Calculated properties

When the (010) orthorhombic lanthanum tantalate surface in #36 (t_film = 22.0 Å) is calculated with DFT-PBEsol, the mean NN distance is 2.021 Å, the film thickness (nucleus to nucleus) is 20.33 Å and the minimum atomic pair distance r_min is 1.874 Å.

When the (11-20) rhombohedral aluminum carbide surface (t_film = 8.4 Å) is calculated with DFT-PBE, the mean NN distance is 1.967 Å, the film thickness (nucleus to nucleus) is 6.904 Å and the minimum atomic pair distance r_min is 1.927 Å.

When the (10-10) trigonal Sn3SeTe2 surface in #164 (t_film = 11.4 Å) is calculated with DFT-PBEsol, the mean NN distance is 2.932 Å, the film thickness (nucleus to nucleus) is 10.21 Å and the minimum atomic pair distance r_min is 2.804 Å.

We ran DFT-PBEsol on a thin film exposing the (110) face of lithium iodide (~10 Å thick, outermost Li replaced by Na) and found that its mean NN distance is 2.939 Å, its vertical distance between the top and bottom atoms is 8.721 Å and its distance from a substituent to the closest unsubstituted atom of the slab is 2.955 Å.

We ran DFT-r2SCAN on the (100) facet of anhydrite II (calcium sulfate) (t_film = 10.5 Å) and found that its mean NN distance is 1.623 Å, its film thickness (nucleus to nucleus) is 9.298 Å and its minimum atomic pair distance r_min is 1.457 Å.

When the (11-20) trigonal Be2BiI surface in #156 (t_film = 4.1 Å) is calculated with DFT-PBEsol (remark: doubtful: the cells may differ in a second way, such as a distortion that only some of them made, so their differences needn't come from the stated change), the mean NN distance is 2.400 Å, the film thickness (nucleus to nucleus) is 3.236 Å and the minimum atomic pair distance r_min is 2.386 Å.

We ran DFT-PBEsol on the (11-20) surface of AuAg3 in R-3m (8.6 Å film) and found that its mean NN distance is 2.794 Å, its film thickness (nucleus to nucleus) is 7.056 Å and its minimum atomic pair distance r_min is 2.768 Å.

When the (001) pyrite-type rhodium diselenide surface in #205 (t_film = 9.1 Å) is calculated with DFT-PBE, the mean NN distance is 2.481 Å, the film thickness (nucleus to nucleus) is 7.560 Å and the minimum atomic pair distance r_min is 2.455 Å.